DFT results

atomic F adsorbed as a layer on the Si-terminated (110) face of Mo3Si, fluorine coverage 10.3 nm⁻²
functional: RPBE on rescaled rev-vdW-DF2 geometries
remark: the same calculation in rev-vdW-DF2 missed its lab check on pure metals; metastable, as a structure with another adatom moved lies lower
mean adsorption energy per F atom, F taken from gaseous HF minus ½ H2, negative if exothermic: -0.73 eV